Fm-3m CaSe(100) on P63/mmc WSe2(0001); r2SCAN+rVV10 with HSE06 band edges; valence band step from the substrate to the film: 0.0788 eV; conduction band step from the substrate to the film: 1.51 eV